Calculated properties

With r2SCAN, we obtain for TlW9As2 (No. 123) a weighted surface energy γ̄ (Wulff shape) of 0.42 J/m^2, a dominant facet family's share of the equilibrium crystal shape (ECS) area of 86 %, a flatness of the minimum-surface-energy crystal shape of 12.78, an elongation of the equilibrium crystal shape of 1 and a sphericity of the Wulff shape of 0.39. Calculations on Hf5Mg3O13(40-41) (No. 148) with r2SCAN yield a r2SCAN molecular adsorption energy of CH4 of -0.36 eV. With HSE06, we obtain for Cs2SrTaO3F3 (R3m) a calculated direct band gap of 6.56 eV. With r2SCAN+rVV10, we obtain for Pa2SnO6 (P-1) a mean atomic volume of 14 Å³/atom. With r2SCAN, we obtain for ZrGe (Cmcm) a formation energy of -0.9 eV atom⁻¹. Calculations on Be3TeSe2 (No. 156) with r2SCAN+rVV10 yield a formation energy of -0.7 eV atom⁻¹. Calculations on Pd2AgTe6 (No. 148) with r2SCAN+rVV10 yield a net spin moment of 0.0 μ_B/atom. Calculations on In2Se5 (No. 9) with r2SCAN+rVV10 yield a net spin moment of 0.0 μ_B/atom. Calculations on Ta2In5La5Sr4O24(011) (No. 2) with r2SCAN yield an E_surf of 1.1 J/m^2. With r2SCAN, we obtain for Ir3S8 (No. 148) a formation energy of -0.4 eV atom⁻¹. With r2SCAN, we obtain for Y4Pb3O12 (No. 2) a formation energy of -2.5 eV atom⁻¹. With r2SCAN+rVV10, we obtain for Zr2PS2 (No. 166) a sliding energy barrier of 2.08 meV Å⁻² and an interlayer slip barrier (harder-to-shear interface if there are two) of 2.08 meV Å⁻².